Computed values

At the r2SCAN level, Mg substituting for Hf in baddeleyite-type HfO2 (+1 charge state with 1 unpaired e⁻) shows a distance from Mg to O (the nearest O) of 2.02 Å, a distance from Mg to O (the 2nd nearest O) of 2.03 Å, a distance from Mg to O (the 3rd nearest O) of 2.03 Å, a distance from Mg to O (the 4th nearest O) of 2.06 Å, a distance from Mg to O (the 5th nearest O) of 2.15 Å and a distance from Mg to O (the 6th nearest O) of 2.23 Å.